Simulation summary

Formula & Space group & System & Theory & Remark & (2+/+) level relative to the valence band maximum [eV] & (2+/+) level's depth below the conduction band minimum [eV] \\
\hline
orthorhombic diantimony triselenide & Pnma, orthorhombic & substitutional tantalum impurity at the antimony site, 4c Wyckoff site, 5 Se neighbors, mean distance 2.84 Å & r2SCAN+rVV10 with HSE06 band edges & spin-orbit coupling matters here, and is left out; less sure for a partly filled d or f shell & 1.10 & 0.31 \\